Simulation summary

- cubic MnFe3 (Pm-3m): r2SCAN meta-GGA density 7.81 g cm⁻³, energy relative to competing phases 112 meV/atom, atomization energy per atom 4.19 eV atom⁻¹, DOS at E_F 0.50 per eV per atom
- HgIn4P4S (R3m): r2SCAN meta-GGA density 5.26 g cm⁻³, energy relative to competing phases 20 meV/atom, atomization energy per atom 3.02 eV atom⁻¹
- trigonal SiAs4Te7 (P-3m1): r2SCAN+D4 density 6.14 g cm⁻³
- InSbTe4 (P-1): HSE06+D3 density 6.20 g cm⁻³, energy relative to competing phases 102 meV/atom
- NaFeSnO4 (Pnma): r2SCAN+U density 5.46 g cm⁻³, energy relative to competing phases 32 meV/atom
- P-Ti3AlC, spin-restricted: r2SCAN meta-GGA density 4.19 g cm⁻³, atomization energy per atom 5.71 eV atom⁻¹, DOS at E_F 0.527 per eV per atom
- orthorhombic MoP (molybdenum monophosphide) (Pnma): r2SCAN meta-GGA density 7.25 g cm⁻³, energy relative to competing phases 99 meV/atom, atomization energy per atom 5.11 eV atom⁻¹, DOS at E_F 0.47 per eV per atom; vs measured: MoP (P-6m2): density = 7.34 g/cm³
- rhombohedral TmTaC2 (R-3m): r2SCAN meta-GGA density 12.20 g cm⁻³, energy relative to competing phases -75 meV/atom, DOS at E_F 0.13 per eV per atom
- orthorhombic EuTm2O4 (Pnma): r2SCAN meta-GGA density 9.51 g cm⁻³, energy relative to competing phases 5 meV/atom
- FeCoSi (P-3m1): r2SCAN meta-GGA density 7.41 g cm⁻³, energy relative to competing phases 38 meV/atom, atomization energy per atom 5.04 eV atom⁻¹, DOS at E_F 0.21 per eV per atom
- tetragonal CuCd2GaTe4 (I-42m): r2SCAN meta-GGA density 5.80 g cm⁻³, energy relative to competing phases 25 meV/atom, atomization energy per atom 2.68 eV atom⁻¹
- orthorhombic Bi4Se3S3 (Pmc21): r2SCAN+rVV10 density 7.29 g cm⁻³, energy relative to competing phases 11 meV/atom, atomization energy per atom 3.17 eV atom⁻¹